DFT results

Calculations on double perovskite IrZnLa2O6 with r²SCAN yield a Zn NQCC (absolute value) of 5.95 MHz and a highest nuclear quadrupole resonance frequency of zinc of 1.70 MHz.